Calculated properties

| compound | case | theory | remark | scatter (1σ) of the initial-state O 1s binding-energy shift (among 21 sites, each averaged over the O within 4 Å of the defect, relative to the same atoms without it) [eV] |
|---|---|---|---|---|
| amorphous 3:1:2 indium-gallium-zinc oxide | O vacancy holding one H (charge +1) | DFT (r2SCAN) | not checked against measurements; a learned potential made the glass; with the core hole its sign may differ; some sites aren't minima in HSE06; some sites include a lasting rearrangement of the glass | 0.10 |